[TASK] V_O + 2 H near the a-Al2O3/a-InGaZn4O7 interface, a-Al2O3 side of interface 1, d = 1.9 Å (remark: one site in one model; the passivant doesn't stay bonded at the defect; its depth differs with its charge; the same calculation in HSE06 missed its lab check): ε(+4/+2) − E_VBM, a-InGaZn4O7 = 1.41 eV